When the (010) surface of AgGaO2 (Pna2_1) (O-terminated, with AgGa beneath) is calculated with r²SCAN, the outer atoms move out from slab middle (O) is 0.23 Å. When the (101) surface of CaIn (I4/mmm) (ending in Ca over Ca and 2 In) is calculated with r²SCAN, the outer atoms move out from slab middle (Ca) is 0.08 Å. We ran r²SCAN on the (100) surface of Y7Pt2Se2 (Imm2) (Y7Pt2Se2-terminated, with Y7Pt2Se2 beneath) and found that its outer atoms move out from slab middle (Pt) is -0.24 Å. We ran r²SCAN on the (001) surface of Ba3In2O5Cl2 (I4/mmm) (ending in Cl over Ba) and found that its outer atoms move out from slab middle (Cl) is 0.00 Å. When the (01-1) surface of BaRh2(P2O7)2 (P-1) (terminated by O (out of RhO), with Rh (out of RhO) and O beneath) is calculated with r²SCAN, the outer atoms move out from slab middle (O) is -0.14 Å. We ran r²SCAN on the (100) surface of Sm2Ta2O7Cl2 (C2/m) (terminated by Cl (out of OCl), with Sm, O (out of OCl) and O beneath) and found that its outer atoms move out from slab middle (Cl) is -0.15 Å. When the (001) surface of AlCl3 (C2/m) (terminated by 3 Cl, with 2 Al beneath) is calculated with r2SCAN+rVV10, the outer atoms move out from slab middle (Cl) is 0.01 Å. When the (001) surface of SnS (Cmcm) (SnS-terminated, with SnS beneath) is calculated with r2SCAN+rVV10, the outer atoms move out from slab middle (Sn) is -0.02 Å and the outer atoms move out from slab middle (S) is -0.16 Å. We ran r²SCAN on the (001) surface of Ti2Ni2Ir2ZnAl (P-4m2) (terminated by half a layer of TiZn, with NiIr beneath) and found that its outer atoms move out from slab middle (Ti) is -0.41 Å and its outer atoms move out from slab middle (Zn) is -0.26 Å. When the (100) surface of SnSbBS4 (P2_1) (terminated by half a layer of S, with B beneath) is calculated with r2SCAN+rVV10, the outer atoms move out from slab middle (S) is 0.05 Å. We ran r²SCAN on the (110) surface of Pt2Mo-type VNi2 (VNi2-terminated, with VNi2 beneath) and found that its outer atoms move out from slab middle (Ni) is -0.05 Å and its outer atoms move out from slab middle (V) is -0.01 Å. When the (001) surface of Ag2ZrF6 (P4_2/mnm) (Ag-terminated, with 2 F beneath) is calculated with r²SCAN, the outer atoms move out from slab middle (Ag) is -0.13 Å.